transition-state theory on rev-vdW-DF2//r²SCAN+rVV10 predicts that the reaction O-[C3H9Si]* + Hf(MeCp)2Me2 → O-Hf(MeCp)2Me* + [C3H9Si]Me (Hf(MeCp)2Me2 = dimethylbis(methylcyclopentadienyl)hafnium) at a full inhibitor layer of (dimethylamino)trimethylsilane (bound by SiMe3(NMe2) + H* → SiC3H9* + C2H7N; 2.8 per nm²), less one molecule per cell, on a-SiO₂ with an OH site density of 4.1 sites/nm² (supercell area 1.45 nm², p_gas = 10 Pa) (remark: not checked against measurements; a higher saddle may lie on the way; from a constrained structure, not a true saddle; one patch of a glass that a learned potential made; the slab has a lower form; with estimated vibrations) has a common logarithm of the forward reaction rate coefficient (per second, from the adsorbed state) at 250 °C of -21.3.